According to GLLB-SC, ordered Rb<sub>0.5</sub>Li<sub>0.5</sub>GaS<sub>2</sub> [I-4] has a calculated smallest direct gap of 4.480 eV.